Computed values

| Formula | Space group | System | Functional | Remark | Surface energy σ [J/m^2] |
|---|---|---|---|---|---|
| BaInGeH | P3m1 | (01-11) surface | r2SCAN+rVV10 | may be polar | 0.92 |